First-principles data

Formula & Symmetry & Case & Functional & Remark & Result \\
\hline
ZnPbF6 & #148 & at 300 K & r2SCAN & - & lattice thermal conductivity (a) 3.7 W/(m K); lattice thermal conductivity (b) 3.7 W/(m K); lattice thermal conductivity (c) 5.3 W/(m K) \\
MoY2SiO8 & #82 & mobile electrons & HSE06 with spin–orbit coupling & - & highest power factor over relaxation time (300 K) 9.4 ×10¹⁰ W/(m K² s); highest power factor over relaxation time (600 K) 14 ×10¹⁰ W/(m K² s); highest power factor over relaxation time (900 K) 15 ×10¹⁰ W/(m K² s) \\
Pt3Sr2O8 & #12 & - & r2SCAN & - & highest polar longitudinal frequency 651 cm-1 \\
Sn3S4 & #166 & hole-type charge carriers & HSE06 with spin–orbit coupling & - & Seebeck coefficient at 600 K (doping 1e+18 per cm³) 8 μV/K; Seebeck coefficient at 600 K (doping 1e+19 per cm³) 8 μV/K; Seebeck coefficient at 600 K (doping 1e+20 per cm³) 9 μV/K; Seebeck coefficient at 600 K (doping 1e+21 per cm³) 11 μV/K \\
PtPdBa2O6 & #164 & - & HSE06 & - & electronic permittivity 4.80; refractive index 2.19; birefringence 0.615; reflectance below the gap 0.139; electronic polarisability 20.1 Å³ per formula unit \\
PtNd2BaO5 & #127 & - & r2SCAN & - & mean phonon frequency (Ba) 87 cm-1; mean phonon frequency (Nd) 146 cm-1; mean phonon frequency (Pt) 155 cm-1; mean phonon frequency (O) 376 cm-1 \\
BeZnTe2 & #31 & - & r²SCAN+rVV10 & - & highest mode slope 10.7 cm-1/GPa; highest mode Gruneisen parameter 1.23; least Gruneisen parameter of modes from 50 cm-1 -0.9; bulk modulus 56 GPa \\
C8H16Ba2O14 & P-1 & - & r²SCAN+rVV10 and r²SCAN & - & strongest infrared line 3550 cm-1; strongest infrared line's intensity 3620 km/mol; total infrared intensity 27812 km/mol; highest polar longitudinal frequency 3599 cm-1 \\
Rb2NaCoC6N6 & #14 & - & r2SCAN & - & highest phonon frequency 2214 cm-1; mean phonon frequency 505 cm-1; Debye temperature of the mean phonon frequency 969 K; widest phonon gap 1584 cm-1; zero point energy 93.9 meV/atom; isochoric specific heat at 298 K 0.718 J/(g K) \\
LBO (LiB3O5) & - & at 300 K & r2SCAN & - & lattice thermal conductivity within one 100 nm grain (a) 3.5 W/(m K); lattice thermal conductivity within one 100 nm grain (b) 3.5 W/(m K); lattice thermal conductivity within one 100 nm grain (c) 5.1 W/(m K) \\
Ta2La3N5Se2 & #139 & mobile electrons & r²SCAN with spin–orbit coupling & The undoped crystal's own electrons and holes change the coefficient by 10 μV/K or more up to 10¹⁸ per cm³ at 600 K and up to 10¹⁹ at 900 K, and the second set's often at heavier doping and lower temperature too. Those values hang on the gap, and on giving electrons and holes the same relaxation time. r2SCAN usually makes a gap too narrow. HSE06 gives these bands a gap of 0.72 eV & Seebeck coefficient at 300 K (doping 1e+18 per cm³) -385 μV/K; Seebeck coefficient at 300 K (doping 1e+19 per cm³) -188 μV/K; Seebeck coefficient at 300 K (doping 1e+20 per cm³) -34 μV/K; Seebeck coefficient at 300 K (doping 1e+21 per cm³) -34 μV/K \\
Er2Cs3I9 & #194 & - & r²SCAN+rVV10 & without LO-TO splitting & top optical phonon 167 cm⁻¹ \\
Ag2SrSiSeS3 & #1 & - & r2SCAN & - & isochoric specific heat at 298 K 0.359 J/(g K) \\
zinc blende BAs & - & - & r2SCAN & - & mean linear thermal expansion (1000 K) 6.6 ppm/K; mean linear thermal expansion (1300 K) 6.8 ppm/K \\
Np & #62 & - & r2SCAN & - & electron phonon coupling lambda 0.50; three lowest branches share of lambda 18 %; superconducting temperature 1.0 K; superconducting temperature anisotropic 1.1 K; superconducting temperature by McMillan's formula 1.1 K; superconducting temperature by Allen and Dynes formula 1.1 K \\
BaAg2SiTe3Se & P1 & electrons & r²SCAN with spin–orbit coupling & The undoped crystal's own electrons and holes change the coefficient by 10 μV/K or more up to 10¹⁸ per cm³ at 300 K, up to 10¹⁹ at 600 K and up to 10¹⁹ at 900 K, and the second set's often at heavier doping and lower temperature too. Those values, of which some even have their sign reversed, hang on the gap, and on giving electrons and holes the same relaxation time. r2SCAN usually makes a gap too narrow. HSE06 gives these bands a gap of 0.55 eV & highest power factor over relaxation time (300 K) 3.8 ×10¹⁰ W/(m K² s); highest power factor over relaxation time (600 K) 12 ×10¹⁰ W/(m K² s); highest power factor over relaxation time (900 K) 20 ×10¹⁰ W/(m K² s) \\